Simulation summary

| Formula | Space group | Theory | Result |
|---|---|---|---|
| BaLa2Zn6 | P6/mmm | DFT (r2SCAN) | imaginary dielectric function ε2 (interband only) at 0.5 eV 79; imaginary dielectric function ε2 (interband only) at 0.75 eV 44; imaginary dielectric function ε2 (interband only) at 1 eV 36; imaginary dielectric function ε2 (interband only) at 1.25 eV 31; imaginary dielectric function ε2 (interband only) at 1.5 eV 21; imaginary dielectric function ε2 (interband only) at 2 eV 14 |
| Zr₄AuC₂Bi | P6̄m2 | DFT (r2SCAN) | imaginary dielectric function ε2 (interband only) at 3 eV 13; imaginary dielectric function ε2 (interband only) at 5 eV 9.7 |
| Zr3InS | Cmcm | DFT (r2SCAN) | imaginary dielectric function ε2 (interband only) at 3 eV 14; imaginary dielectric function ε2 (interband only) at 5 eV 7.6 |
| AgTa4Se6S2 | C2/m | r²SCAN+rVV10 | imaginary dielectric function ε2 (interband only) at 3 eV 6.5; imaginary dielectric function ε2 (interband only) at 5 eV 12 |